DFT results

PbBi2ZrO6 (R3) (R3 order with 40% unlike pairs) was studied in SevenNet-0+D3(BJ) (machine-learned potential), where its energy measured from that of the R3 ordering with an unlike-pair fraction of 100% equals -18.45 meV per atom.